Computed values

V_O near the a-Al2O3/a-SiO2 interface (5.9 Å into the amorphous SiO2 from interface 1, at a site bonded to 2 Si) was studied in r²SCAN (remark: one site in one model; shallow levels aren't counted), where its stable charge with the Fermi level at the VBM of amorphous Al2O3 equals 2 e and its stable charge with the Fermi level at the CBM of amorphous Al2O3 equals 0.00 e.